First-principles data

crystal & case & method & result \\
\hline
Zn(C2H5)2 adsorbed on Mo(110) precovered with 14.3 Zn per nm² & 1.12 nm² cell & rev-vdW-DF2 & net Bader charge on the adsorbate -0.18 e; work function change on adsorption -0.25 eV; highest harmonic wavenumber of the adsorbate 2981 cm-1 \\
EtOH adsorbed on Ru(0001), with a quarter layer of O in hcp hollows (2×2) & coverage 0.99 per nm², intact & r2SCAN+rVV10 & net Bader charge on the adsorbate 0.07 e; work function change on adsorption -0.95 eV \\
Mo(CO)6 on alpha-cristobalite SiO2(101) bearing 4.9 surface Si-CH3 groups per nm² & coverage 0.61 × 10¹⁴ cm⁻², molecular state & r2SCAN+rVV10 & net Bader charge on the adsorbate -0.02 e; vacuum level shift on adsorption 0.09 eV \\